r2SCAN+rVV10 predicts that Ce3TcI3 (P21/m) has a net spin magnetic moment including spin–orbit interaction of 3.31 μB per formula unit.

r2SCAN+rVV10 gives Nb3WSe8 (Cm) a net spin magnetic moment including spin–orbit interaction of 1.02 μB per formula unit.